DFT results

Within PET-OMat-S (machine-learned potential), monoclinic Cd$_{2}$Pb$_{4}$S$_{3}$Se$_{3}$ in C2/m is found to have a mean atomic volume of 26.4 Å³ per atom.
WPd3Cu2 in P4/mmm was studied in MACE-MPA-0 (machine-learned potential), where its mean atomic volume equals 14.3 Å³ per atom.
Within MACE-MPA-0 (machine-learned potential), monoclinic Ca$_{5}$MnP$_{4}$ in Cm (remark: not the ground state) is found to have a mean atomic volume of 24.3 Å³ per atom.
Within r2SCAN+D3(BJ), monoclinic S$_{2}$Se$_{2}$TiZr in P2/m is found to have a mean atomic volume of 22.3 Å³ per atom.
Within DFT (r2SCAN), monoclinic Al$_{2}$AsInP$_{2}$ in Cm is found to have a mean atomic volume of 22.9 Å³ per atom.
tetragonal Al$_{3}$Y$_{4}$Zn in P4/mmm was studied in DFT (PBEsol), where its mean atomic volume equals 22.5 Å³ per atom.
orthorhombic OSeSr$_{2}$ in Cmcm was studied in hybrid DFT (HSE06), where its mean atomic volume equals 25.5 Å³ per atom.
Within EAM (force field), tetragonal CoNi$_{2}$Pt$_{12}$ in I4/m is found to have a mean atomic volume of 14.1 Å³ per atom.
tetragonal Al$_{2}$Ir$_{4}$MoW in P4/mmm was studied in DFT (PBEsol), where its mean atomic volume equals 14.0 Å³ per atom.
Within BEEF-vdW, PdRhAg in P2/m is found to have a mean atomic volume of 16.1 Å³ per atom.
monoclinic AlGe$_{2}$V$_{8}$ in C2/m was studied in DFT (r2SCAN), where its mean atomic volume equals 13.6 Å³ per atom.
tetragonal CuGa$_{3}$Y$_{2}$Zn$_{4}$ in P-4m2 was studied in SevenNet-l3i5 (machine-learned potential), where its mean atomic volume equals 18.1 Å³ per atom.